{"compound": "gas-phase reaction Ta(NMe2)5 + H2S → Ta(NMe2)4(SH) + HNMe2", "method": "ωB97M-V//PBE0-D3(BJ)", "remark": "not checked against measurements; the barrier from the reactants' complex may be much higher", "single-step enthalpy of the transition state relative to separated reactants at 298 K [kJ mol⁻¹]": 13.0, "one-step Gibbs free energy barrier at 298 K and 1 bar relative to the separated reactants [kJ mol⁻¹]": 64, "one-step Gibbs free energy barrier at 500 K and 1 bar relative to the separated reactants [kJ mol⁻¹]": 98, "one-step Gibbs free energy barrier at 700 K and 1 bar relative to the separated reactants [kJ mol⁻¹]": 132}
{"compound": "gas-phase dissociative ionization e⁻ + CuCl(SMe2) → CuCl + Me2S⁺ + 2 e⁻", "method": "ωB97M-V//ωB97X-D3(BJ)", "remark": "not checked against measurements", "thermochemical onset at 0 K [eV]": 10.27}
{"compound": "a single Au adatom at an A step (with a square microfacet) of Ni(111)", "method": "transition-state theory on RPBE", "remark": "the same calculation in r2SCAN+rVV10 missed its lab check on barriers; the prefactor is assumed, and may be tenfold off", "step-edge exchange rate per path for adatom descent at 25 °C [s⁻¹]": 93, "step-edge exchange rate per path for adatom descent at 100 °C [s⁻¹]": 9600, "step-edge exchange rate per path for adatom descent at 250 °C [s⁻¹]": 1.9e+06, "step-edge exchange rate per path for adatom descent at 400 °C [s⁻¹]": 3.6e+07}
{"compound": "SiCl2N(CH3)2(ads) → SiClN(CH3)2(ads) + Cl(ads) on Si-terminated TaSi2(10-12)", "method": "harmonic transition-state theory on rev-vdW-DF2", "remark": "this method missed its lab check on barriers; the barrier may be far too high, as the path may not begin at the reactant's lowest pose", "base-10 logarithm of the forward reaction rate constant in s⁻¹ at 200 °C": 6.1, "base-10 logarithm of the forward reaction rate constant in s⁻¹ at 300 °C": 7.3, "base-10 logarithm of the forward reaction rate constant in s⁻¹ at 400 °C": 8.2, "300 °C reverse rate constant per site at unit coverages, log10(k/s⁻¹)": 5.3}